First-principles data

crystal  symmetry  case  method  remark  result
β-silicon nitride  -  H-vacancy pair (Hᵢ–V_N), q = -3, S = 1/2, 3-fold coordinated N site with a mean Si–N distance of 1.74 Å, approximate Cs symmetry  r2SCAN on HSE06 geometries  -  net spin magnetization summed over all H sites 0.01 electrons; net spin magnetization summed over all N sites 0.30 electrons; net spin magnetization summed over all Si sites 0.69 electrons
bixbyite indium(III) oxide  Ia3̄  O-H pair (Oᵢ–Hᵢ), charge state 0, total spin 1/2, approximate point group C1  DD-PBE0 on HSE06 geometries  this charge is never the stable one  net spin magnetization summed over all H sites 0.00 electrons; net spin magnetization summed over all In sites -0.02 electrons; net spin magnetization summed over all O sites 1.02 electrons
alpha-quartz silicon dioxide  P3₂21  H-vacancy pair (Hᵢ–V_Si), charge state -2, total spin 1/2, approximate point group C1  hybrid DFT (HSE06)  -  net spin magnetization summed over all H sites 0.00 electrons; net spin magnetization summed over all O sites 1.00 electrons; net spin magnetization summed over all Si sites -0.01 electrons
HfZrO4  Pc  vacancy of O next to interstitial H, polar orthorhombic phase, Hf and Zr in alternate (001) planes, charge -2, spin 1/2, on the O site with 1 Hf and 2 Zr at a mean 2.11 Å, about C1 symmetry  hybrid DFT (HSE06)  -  net spin magnetization summed over all H sites 0.12 electrons; net spin magnetization summed over all Hf sites 0.02 electrons; net spin magnetization summed over all O sites 0.21 electrons; net spin magnetization summed over all Zr sites 0.65 electrons
monoclinic ZrO2  P21/c  N on O's site next to interstitial H, charge -1, spin 1/2, on the O site with 3 Zr at a mean 2.09 Å, about C1 symmetry  hybrid DFT (HSE06)  this charge is never the stable one  net spin magnetization summed over all H sites 0.01 electrons; net spin magnetization summed over all N sites 0.00 electrons; net spin magnetization summed over all O sites 0.29 electrons; net spin magnetization summed over all Zr sites 0.69 electrons
polar orthorhombic hafnia  Pca2₁  H-H pair (Hᵢ–Hᵢ), charge state +1, total spin 1/2, approximate point group C1  PBEsol on HSE06 geometries  this charge is never the stable one; the electron may be partly the host's own  net spin magnetization summed over all H sites 0.25 electrons; net spin magnetization summed over all Hf sites 0.42 electrons; net spin magnetization summed over all O sites 0.33 electrons
wurtzite zinc(II) oxide  P6₃mc  H-vacancy pair (Hᵢ–V_Zn), charge state 0, total spin 1/2, approximate point group C1  DD-PBE0 on HSE06 geometries  -  net spin magnetization summed over all H sites 0.00 electrons; net spin magnetization summed over all O sites 0.98 electrons; net spin magnetization summed over all Zn sites 0.02 electrons
hafnium orthosilicate  I4₁/amd  interstitial H, charge state 0, total spin 1/2, approximate point group C2  PBEsol on HSE06 geometries  this charge is never the stable one  net spin magnetization summed over all H sites 0.54 electrons; net spin magnetization summed over all Hf sites 0.03 electrons; net spin magnetization summed over all O sites 0.42 electrons; net spin magnetization summed over all Si sites 0.01 electrons
anatase titania  I4₁/amd  H-N pair (Hᵢ–N_O), +1 charge state, S = 1/2, symmetry close to Cs  PBEsol on HSE06 geometries  this charge is never the stable one  net spin magnetization summed over all H sites 0.05 electrons; net spin magnetization summed over all N sites 0.67 electrons; net spin magnetization summed over all O sites 0.30 electrons; net spin magnetization summed over all Ti sites -0.02 electrons
sinoite (disilicon dinitride oxide)  -  H-N pair (Hᵢ–N_O), -1 charge state, S = 1/2, symmetry close to Cs  r2SCAN on HSE06 geometries  this charge is never the stable one  net spin magnetization summed over all H sites 0.09 electrons; net spin magnetization summed over all N sites 0.29 electrons; net spin magnetization summed over all O sites 0.09 electrons; net spin magnetization summed over all Si sites 0.52 electrons
diamond cubic Si  Fd-3m  Pd on Si's site next to interstitial H, charge 0, spin 1/2, about C1 symmetry  r2SCAN on HSE06 geometries  -  net spin magnetization summed over all H sites 0.02 electrons; net spin magnetization summed over all Pd sites 0.17 electrons; net spin magnetization summed over all Si sites 0.80 electrons
magnesia  Fm3̄m  H-vacancy pair (Hᵢ–V_Mg), 0 charge state, total spin 1/2, approximate point group C_4v  hybrid DFT (HSE06)  HSE06, which gave the structure, may spread the hole too far  net spin magnetization summed over all H sites 0.00 electrons; net spin magnetization summed over all Mg sites -0.02 electrons; net spin magnetization summed over all O sites 1.02 electrons
cassiterite (stannic oxide)  -  H-N pair (Hᵢ–N_O), +1 charge state, S = 1/2, symmetry close to Cs  r2SCAN on HSE06 geometries  a lower, rearranged state exists  net spin magnetization summed over all H sites 0.00 electrons; net spin magnetization summed over all N sites 0.92 electrons; net spin magnetization summed over all O sites 0.10 electrons; net spin magnetization summed over all Sn sites -0.02 electrons
hexagonal La2O3  P-3m1  interstitial H next to interstitial O, charge 0, spin 1/2, about Cs symmetry  r2SCAN on HSE06 geometries  this charge is never the stable one  net spin magnetization summed over all H sites 0.01 electrons; net spin magnetization summed over all La sites 0.02 electrons; net spin magnetization summed over all O sites 0.96 electrons